Computed values

compound  case  functional  remark  φ (uncoated substrate) [eV]
clean Ta(110) single-crystal surface  ordered monolayer of the phosphonic acid C7H9O3P (R-PO(OH)2 → RPO3H* + ½ H2, R = benzyl), coverage 4.35 molecules nm⁻², 2 per surface cell  optB88-vdW on rev-vdW-DF2 geometries  not checked against measurements; noisy by about 0.05 eV  4.99